Calculations on ClCoSe (C2/m) with rVV10 (remark: doubtful: it relaxed to a cell whose proportions differ from the given one's by over 8%) yield a cell volume per atom of 19.3 Å3/atom.
With PBEsol, we obtain for an Al dopant on a Ru site (Al_Ru) in barium lanthanum ruthenium oxide Ba2LaRuO6 (R-3) (1 out of 4) (remark: not the ground state) a total spin moment per cell of 7 μ_B and a maximum site-projected spin moment of 1.258 μ_B.